baddeleyite (ZrO₂), Cᵢ, charge -1, spin 1/2, about C1 symmetry, nucleus: Zr with 7 O at 2.05 to 2.34 Å and 1 C at 2.47 Å, 2.47 Å from the atom with the most spin | PBEsol on HSE06 geometries (remark: this charge is never the stable one; the isotropic part is numerically unsure by about 3 MHz; the isotropic part lacks core polarization) | a_iso(⁹¹Zr): 10.1 MHz
tetragonal MoSi₂ (I4/mmm), hydrogen displaced off-center from the silicon lattice site | GGA-PBEsol (remark: not checked against measurements; may not be converged with the cell's size) | E_f − E_f,min for H sites, Mo-rich limit bounded by zero native defect formation energy: 0.00 eV | E_f − E_f,min for H sites, Si-rich limit bounded by zero native defect formation energy: 2.59 eV | defect formation energy relative to the lowest-energy H site, with chemical potentials halfway between their extremes: 0.63 eV